With LAK on r2SCAN geometries, we obtain for an O atom (bonded to 1 Ga and 3 Zn; 3.71 Å from the defect) at an O vacancy (charge 0; the missing O was bonded to 1 Ga and 2 Zn; nearest metals Zn at 1.3 Å, Ga at 1.6 Å, Ga at 2.8 Å, Zn at 2.9 Å and Zn at 3.4 Å) in amorphous In-Ga-Zn-O (In:Ga:Zn = 1:3:6) (remark: such values missed their lab check; a learned potential made the glass) a ¹⁷O C_Q of 5.36 MHz.
With HSE06 on r2SCAN geometries, we obtain for an O atom (bonded to 1 In and 3 Zn; 3.78 Å from the defect) at an O vacancy (charge 0; the missing O was bonded to 1 In and 3 Zn; nearest metals In at 1.9 Å, Zn at 2.0 Å, Zn at 2.3 Å, Zn at 2.4 Å and In at 2.9 Å) in a-In-Zn-O (cation ratio In:Zn = 1:1) (remark: such values missed their lab check; a learned potential made the glass; it may ionize in a larger cell) a ¹⁷O C_Q of 1.93 MHz.
Calculations on an O atom (bonded to 2 In and 2 Zn; 3.47 Å from the defect) at an O vacancy (charge +2; the missing O was bonded to 2 In and 2 Zn; nearest metals Zn at 2.2 Å, In at 2.5 Å, In at 2.6 Å, Zn at 2.7 Å and Zn at 3.1 Å) in a-In-Zn-O (cation ratio In:Zn = 1:2) with HSE06 on r2SCAN geometries (remark: such values missed their lab check; a learned potential made the glass) yield a ¹⁷O C_Q of -4.07 MHz.
With LAK on r2SCAN geometries, we obtain for an O atom (bonded to 1 In and 2 Ga; 2.89 Å from the defect) at an O vacancy holding one H (charge -1; as H on metal; the missing O was bonded to 3 Ga; nearest metals Ga at 1.8 Å, Ga at 1.8 Å, Ga at 2.0 Å, Ga at 3.3 Å and Ga at 3.6 Å) in amorphous In-Ga oxide (In:Ga = 1:5) (remark: such values missed their lab check; a learned potential made the glass; metals trap two of the electrons, and in HSE06 such forms are almost never as stable as charge +1) a ¹⁷O C_Q of 4.30 MHz.
With LAK on r2SCAN geometries, we obtain for an O atom (bonded to 2 In and 2 Ga; to 2 In and 1 Ga without the defect; 3.65 Å from the defect) at an O vacancy holding one H (charge -1; as H on metal; the missing O was bonded to 1 In, 2 Ga and 1 Zn; nearest metals In at 1.6 Å, Ga at 2.0 Å, Ga at 2.1 Å, Zn at 2.7 Å and Ga at 3.5 Å) in amorphous In-Ga-Zn oxide (In:Ga:Zn = 2:3:1) (remark: such values missed their lab check; a learned potential made the glass; it may ionize in a larger cell; metals trap two of the electrons, and in HSE06 such forms are almost never as stable as charge +1) a ¹⁷O C_Q of -2.65 MHz.
Calculations on an O atom (bonded to 3 In and 1 Zn; 3.40 Å from the defect) at interstitial H (charge -1; as a hydroxyl; nearest metals Zn at 2.4 Å, Zn at 2.5 Å, In at 2.7 Å, In at 2.8 Å and In at 3.0 Å) in a-In-Zn-O (cation ratio In:Zn = 2:1) with HSE06 on r2SCAN geometries (remark: such values missed their lab check; a learned potential made the glass; metals trap two of the electrons, and in HSE06 such forms are almost never as stable as charge +1; includes a lasting rearrangement of the glass) yield a ¹⁷O C_Q of 2.89 MHz.
With LAK on r2SCAN geometries, we obtain for an O atom (bonded to 3 Ga; 3.79 Å from the defect) at an O vacancy holding one H (charge +1; as H on metal; the missing O was bonded to 3 Ga; nearest metals Ga at 1.8 Å, Ga at 1.8 Å, Ga at 2.0 Å, Zn at 2.9 Å and Ga at 3.0 Å) in amorphous Ga-Zn oxide (Ga:Zn = 5:1) (remark: such values missed their lab check; a learned potential made the glass) a ¹⁷O C_Q of 5.22 MHz.
With LAK on r2SCAN geometries, we obtain for an O atom (bonded to 3 In and 1 Zn at 2.12 to 2.18 Å) in amorphous In-Ga-Zn-O (In:Ga:Zn = 10:1:1) (no defects, quench #7) (remark: such values missed their lab check; a learned potential made the glass) a ¹⁷O C_Q of 2.31 MHz.
With LAK on r2SCAN geometries, we obtain for an O atom (bonded to 3 Ga; 3.63 Å from the defect) at an O vacancy (charge 0; the missing O was bonded to 3 Ga; nearest metals Ga at 1.7 Å, Ga at 1.7 Å, Ga at 2.1 Å, Ga at 3.1 Å and Ga at 3.2 Å) in Ga$_2$O$_3$ with an amorphous structure (remark: such values missed their lab check; a learned potential made the glass) a ¹⁷O C_Q of 4.74 MHz.
Calculations on an O atom (bonded to 1 Ga and 3 Zn; 3.03 Å from the defect) at interstitial H (charge +1; as a hydroxyl; nearest metals Zn at 2.4 Å, Zn at 2.4 Å, Zn at 2.5 Å, Zn at 2.5 Å and Zn at 2.7 Å) in a-Ga-Zn-O (cation ratio Ga:Zn = 1:5) with LAK on r2SCAN geometries (remark: such values missed their lab check; a learned potential made the glass; the sign means little, as η is near 1) yield a ¹⁷O C_Q of -1.01 MHz.
Calculations on an O atom (bonded to 2 In and 1 Ga; 2.38 Å from the defect) at interstitial H (charge -1; as H on metal; nearest metals Ga at 1.7 Å, In at 1.9 Å, Ga at 2.9 Å, Ga at 3.0 Å and In at 3.5 Å) in a-In-Ga-O (cation ratio In:Ga = 1:1) with LAK on r2SCAN geometries (remark: such values missed their lab check; a learned potential made the glass; usually not the lowest form at this charge) yield a ¹⁷O C_Q of 2.82 MHz.
Calculations on an O atom (bonded to 4 In; 3.43 Å from the defect) at interstitial H (charge +1; as a hydroxyl; nearest metals In at 2.5 Å, In at 2.6 Å, In at 2.6 Å, In at 3.0 Å and In at 3.4 Å) in In$_2$O$_3$ with an amorphous structure with DFT-r2SCAN (remark: such values missed their lab check; a learned potential made the glass) yield a ¹⁷O C_Q of 1.17 MHz and a quadrupolar asymmetry parameter η$_Q$ of 0.64.
Calculations on an O atom (bonded to 1 In and 3 Zn; 3.56 Å from the defect) at interstitial H (charge -1; as a hydroxyl; nearest metals Zn at 2.3 Å, Zn at 2.4 Å, Zn at 2.5 Å, In at 2.9 Å and Zn at 2.9 Å) in amorphous In-Ga-Zn-O (In:Ga:Zn = 5:1:6) with DFT-r2SCAN (remark: such values missed their lab check; a learned potential made the glass; it may ionize in a larger cell; metals trap two of the electrons, and in HSE06 such forms are almost never as stable as charge +1; includes a lasting rearrangement of the glass) yield a ¹⁷O C_Q of -1.74 MHz and a quadrupolar asymmetry parameter η$_Q$ of 0.81.
Calculations on an O atom (bonded to 2 In and 2 Zn; 3.60 Å from the defect) at an O vacancy holding one H (charge +1; as H on metal; the missing O was bonded to 3 In and 1 Zn; nearest metals In at 2.0 Å, In at 2.1 Å, Zn at 2.5 Å, In at 2.6 Å and Zn at 3.2 Å) in amorphous In-Ga-Zn-O (In:Ga:Zn = 2:1:3) with LAK on r2SCAN geometries (remark: such values missed their lab check; a learned potential made the glass) yield a ¹⁷O C_Q of -1.43 MHz.
With LAK on r2SCAN geometries, we obtain for an O atom (bonded to 2 Ga; to 1 In and 2 Ga without the defect; 1.37 Å from the defect) at interstitial H (charge -1; as a hydroxyl; nearest metals Ga at 2.4 Å, Ga at 2.4 Å, Ga at 2.5 Å, Ga at 2.7 Å and In at 2.9 Å) in a-In-Ga-O (cation ratio In:Ga = 1:2) (remark: such values missed their lab check; a learned potential made the glass; metals trap two of the electrons, and in HSE06 such forms are almost never as stable as charge +1; includes a lasting rearrangement of the glass) a ¹⁷O C_Q of -4.20 MHz.
With DFT-r2SCAN, we obtain for an O atom (bonded to 3 In and 1 Ga; to 2 In and 1 Ga without the defect; 2.74 Å from the defect) at interstitial H (charge -1; as H on metal; nearest metals Ga at 1.6 Å, Ga at 2.9 Å, In at 3.0 Å, Zn at 3.5 Å and Ga at 3.5 Å) in amorphous In-Ga-Zn-O (In:Ga:Zn = 3:2:1) (remark: such values missed their lab check; a learned potential made the glass; usually not the lowest form at this charge) a ¹⁷O C_Q of 1.53 MHz and a quadrupolar asymmetry parameter η$_Q$ of 0.89.
With HSE06 on r2SCAN geometries, we obtain for an O atom (bonded to 4 In; 3.22 Å from the defect) at an O vacancy holding two H (charge +2; as one H on metal and a hydroxyl; the missing O was bonded to 1 In and 2 Ga; nearest metals Ga at 1.9 Å, Ga at 2.2 Å, In at 2.8 Å, In at 3.4 Å and In at 3.5 Å) in amorphous In-Ga-Zn-O (In:Ga:Zn = 3:1:1) (remark: such values missed their lab check; a learned potential made the glass) a ¹⁷O C_Q of 1.85 MHz.
Calculations on an O atom (bonded to 2 In and 2 Zn; to 1 In and 2 Zn without the defect; 3.80 Å from the defect) at an O vacancy holding one H (charge -1; as H on metal; the missing O was bonded to 4 In; nearest metals In at 1.7 Å, In at 1.8 Å, In at 2.2 Å, In at 2.4 Å and Zn at 3.2 Å) in amorphous In-Ga-Zn-O (In:Ga:Zn = 5:1:3) with HSE06 on r2SCAN geometries (remark: such values missed their lab check; a learned potential made the glass; it may ionize in a larger cell; metals trap two of the electrons, and in HSE06 such forms are almost never as stable as charge +1) yield a ¹⁷O C_Q of -1.42 MHz.
With DFT-r2SCAN, we obtain for an O atom (bonded to 1 In, 2 Ga and 1 Zn; to 1 In, 2 Ga and 2 Zn without the defect; 3.96 Å from the defect) at an O vacancy with one H 2.3 Å away (charge -1; as H on metal; the missing O was bonded to 3 In and 1 Ga; the metals nearest to the vacant site are In at 1.9 Å, In at 1.9 Å, Ga at 2.1 Å, In at 2.6 Å and Ga at 3.6 Å) in InGaZnO$_4$ with an amorphous structure (remark: such values missed their lab check; a learned potential made the glass; it may ionize in a larger cell; metals trap two of the electrons, and in HSE06 such forms are almost never as stable as charge +1) a ¹⁷O C_Q of 2.44 MHz and a quadrupolar asymmetry parameter η$_Q$ of 0.49.
Calculations on an O atom (bonded to 1 Ga and 3 Zn; 3.75 Å from the defect) at an O vacancy holding two H (charge +2; as one H on metal and a hydroxyl; the missing O was bonded to 2 Ga and 1 Zn; nearest metals Ga at 1.7 Å, Ga at 1.9 Å, Zn at 2.3 Å, Zn at 2.7 Å and Ga at 3.4 Å) in a-Ga-Zn-O (cation ratio Ga:Zn = 1:1) with LAK on r2SCAN geometries (remark: such values missed their lab check; a learned potential made the glass) yield a ¹⁷O C_Q of -2.84 MHz.
With LAK on r2SCAN geometries, we obtain for an O atom (bonded to 1 In and 2 Ga; 3.85 Å from the defect) at an O vacancy (charge +2; the missing O was bonded to 2 Ga and 1 Zn; nearest metals Ga at 1.9 Å, Zn at 2.1 Å, Ga at 2.6 Å, Ga at 3.4 Å and Ga at 3.4 Å) in amorphous In-Ga-Zn-O (In:Ga:Zn = 1:4:1) (remark: such values missed their lab check; a learned potential made the glass; includes a lasting rearrangement of the glass) a ¹⁷O C_Q of 4.47 MHz.
Calculations on an O atom (bonded to 2 In and 1 Ga; 2.80 Å from the defect) at an O vacancy holding one H (charge +1; as H on metal; the missing O was bonded to 2 In and 1 Ga; nearest metals Ga at 1.9 Å, In at 2.3 Å, In at 2.6 Å, In at 3.2 Å and In at 3.4 Å) in a-In-Ga-O (cation ratio In:Ga = 2:1) with DFT-r2SCAN (remark: such values missed their lab check; a learned potential made the glass) yield a ¹⁷O C_Q of 6.43 MHz and a quadrupolar asymmetry parameter η$_Q$ of 0.13.
With LAK on r2SCAN geometries, we obtain for an O atom (bonded to 3 Ga; 3.14 Å from the defect) at interstitial H (charge +1; as a hydroxyl; nearest metals Ga at 2.5 Å, Zn at 2.6 Å, Ga at 3.2 Å, Zn at 3.3 Å and Ga at 3.3 Å) in a-Ga-Zn-O (cation ratio Ga:Zn = 2:1) (remark: such values missed their lab check; a learned potential made the glass; includes a lasting rearrangement of the glass) a ¹⁷O C_Q of 5.55 MHz.
With DFT-r2SCAN, we obtain for an O atom (bonded to 1 Ga and 3 Zn; 3.51 Å from the defect) at an O vacancy (charge +2; the missing O was bonded to 1 Ga and 3 Zn; nearest metals Zn at 2.3 Å, Zn at 2.8 Å, Zn at 3.3 Å, Zn at 3.3 Å and Zn at 3.6 Å) in a-Ga-Zn-O (cation ratio Ga:Zn = 1:2) (remark: such values missed their lab check; a learned potential made the glass; includes a lasting rearrangement of the glass) a ¹⁷O C_Q of 2.92 MHz and a quadrupolar asymmetry parameter η$_Q$ of 0.43.